Computed values

When Fe2Ni [Fd-3m, #227] is calculated with PBE, the cell volume per atom is 11.7 Å^3/atom. We ran MACE-MPA-0 (machine-learned potential) on GaAl2AsSb2 [P3m1] and found that its cell volume per atom is 27.5 Å^3/atom.